[rMS-RPBEl] ordered NiSe1.5S0.5, neutral Ni-on-Se antisite defect (site 3 of 3) in a sheet, 36-site supercell: work function = 5.03 eV
[PBEsol] CaV3O8 (110) surface (C2/m), 14.0-Å-thick slab: work function = 4.67 eV
[r2SCAN] ruthenium monohydride (110) surface (Fm-3m), 8.4-Å-thick slab: work function = 4.27 eV
[r2SCAN] Rb2WF4Cl2 (010) surface (C2/m), 12.3-Å-thick slab: work function = 2.73 eV
[r2SCAN] LaRhSiN (100) surface (P4/nmm), 5.9-Å-thick slab: work function = 3.37 eV
[r²SCAN+SOC] TiRuRhZn (110) surface (F-43m), 8.5-Å-thick slab: work function = 4.52 eV
[r2SCAN] WCr, thin (001)-oriented layer, ≈13-Å-thick layer, film plane {110} in the underlying cubic frame, outermost Cr exchanged for V: work function = 4.95 eV
[r2SCAN] thorium monoselenide, thin (110)-oriented layer, thickness of about 10 Å, with substitution of the outermost Th by La: work function = 1.71 eV
[r2SCAN] Y3CoTe (010) surface (P2_1/m), 9.7-Å-thick slab: work function = 3.04 eV
[r²SCAN+rVV10] La5NS4 (I4/mmm), (110) surface, 11.5 Å film: work function = 1.91 eV
[r2SCAN] ZrNi2Si (10-10) surface (P6_3/mmc), 3.4-Å-thick slab: work function = 3.53 eV
[HSE06] Ti3GeC (110) surface (Cmcm), 9.1-Å-thick slab: work function = 3.50 eV
[PBEsol] CrIr (100) surface (Pmma), 10.4-Å-thick slab: work function = 5.07 eV
[PBEsol] Pd3NiSb8 (0001) surface (R-3), 3.7-Å-thick slab (remark: doubtful): work function = 4.29 eV
[PBEsol] BiSbSeTe2, neutral missing Sb atom (site 3 of 3) in a sheet, 30-site supercell (remark: doubtful: the cell, or its vacuum, may be too small for this result): work function = 5.17 eV
[PBEsol] NbW4Mo (100) surface (Cmm2), 9.5-Å-thick slab: work function = 4.21 eV
[BEEF-vdW] Sc5Cu4Al (P4/mmm), (110) surface, 9.1 Å film: work function = 3.73 eV
[PBEsol] terbium diboride (11-20) surface (P6/mmm), 8.0-Å-thick slab: work function = 2.88 eV
[rVV10] TaSiTe (P4/nmm), nanosheet, 2 monolayers: work function = 4.34 eV
[PBEsol] ScCuGe (10-10) surface (P-62m), 16.7-Å-thick slab: work function = 3.21 eV
[HSE06] LaGa6 (P4/nbm), (101) surface, 9.4 Å film: work function = 4.22 eV
[HSE06] TaWN (10-10) surface (P31m), 18.0-Å-thick slab: work function = 4.27 eV
[PBEsol] Nb6Ni7, thin (10-11)-oriented layer, thickness of about 8 Å, with substitution of the outermost Nb by Zr: work function = 3.92 eV
[HSEsol+SOC] Zr2NiCu (P21/m), (001) surface, 11.9 Å film: work function = 2.98 eV
[r²SCAN+SOC] Zr2PdGa (110) surface (P4/mmm), 4.3-Å-thick slab: work function = 3.75 eV
[optB88-vdW] Y2CuGa (110) surface (Fm-3m), 7.4-Å-thick slab: work function = 3.86 eV
[r2SCAN] TaAu5 (100) surface (C2/m), 11.9-Å-thick slab: work function = 4.50 eV
[r2SCAN] MgMo2Si2 (100) surface (P4/mbm), 9.9-Å-thick slab: work function = 4.28 eV
[r2SCAN] Pt2PdGe4 (11-20) surface (R-3m), 7.9-Å-thick slab: work function = 4.77 eV
[PBEsol] ordered InSe0.75S0.25, substitutional Cl on the Se site (site 3 of 3) in a sheet, 1 out of 12 (remark: doubtful): work function = 4.14 eV
[LDA] Sc3Zn7Ga2 (100) surface (C2/m), 8.5-Å-thick slab: work function = 3.45 eV
[HSE12s] Rh2ZnGe (Fm-3m), (110) surface, 10.6 Å film: work function = 4.78 eV